| formula | case | method | remark | ΔH_298 with respect to the isolated reactants [kJ mol⁻¹] |
|---|---|---|---|---|
| intermediate of the gas-phase ligand exchange Al(N(CH3)2)3 + Al(CH3)3 → Al(N(CH3)2)2(CH3) + Al(N(CH3)2)(CH3)2 | singlet state, after bond formation but before bond cleavage | ωB97M-V//ωB97X-D3(BJ) | not checked against measurements | -148.5 |